| crystal | symmetry | theory | remark | top optical phonon [cm-1] |
|---|---|---|---|---|
| LaMgNO | Pca2₁, No. 29 | SevenNet-l3i5 (machine-learned potential) | without LO-TO splitting | 577 |
| Al₃Au₄ | I4/mmm, No. 139 | DFT (PBEsol) | without LO-TO splitting | 348 |
| AgPdSrBa | F4̄3m, No. 216 | PET-OMAD-S (machine-learned potential) | without LO-TO splitting | 108 |
| Au2SnBi | Pmmn | PET-OMAD-S (machine-learned potential) | without LO-TO splitting | 166 |
| Ni₉PtMn₂ | P3̄m1, No. 164 | SevenNet-0 (machine-learned potential) | without LO-TO splitting | 271 |
| Ir₂Si | Fm3̄m, No. 225 | DFT (PBEsol) | without LO-TO splitting | 390 |
| TiTa4Mn5 | P4/mmm | DFT (r2SCAN) | without LO-TO splitting | 341 |
| ordered Ba₀.₈Ca₀.₂F₂ | I4/m, No. 87 | DFT (PBEsol) | without LO-TO splitting | 321 |